DFT results

| compound | space group | system | theory | result | experiment |
|---|---|---|---|---|---|
| In2GaAlO6 | R3 | +1.5% biaxial strain in the (10-10) plane | GGA-PBE | theoretical band gap 1.95 eV | - |
| CuAu-ordered Ga2AsSb | P-4m2 | -0.5% uniaxial deformation along [001] | GGA-PBE | volume 26.8 Å³ per atom | - |
| RuCo | P-3m1 | using the RuRh cell parameters | GGA-PBE | Drude plasma energy (along c) 5.834 eV; resistivity times mean free path, ρλ (mean over directions) 6.245 10⁻¹⁶ Ω m²; resistivity times mean free path, ρλ (in the basal plane) 6.547 10⁻¹⁶ Ω m²; resistivity times mean free path, ρλ (along c) 5.717 10⁻¹⁶ Ω m² | - |
| cubic perovskite BaTiO3 | - | +1% strain along [110], no Poisson relaxation | GLLB-SC | theoretical smallest direct gap 3.729 eV | unstrained BaTiO3 (Pm-3m): band gap 3.41 eV (thermal gap from high-temperature equilibrium conductivity (above 600 C), conductivity minimum vs PO2) |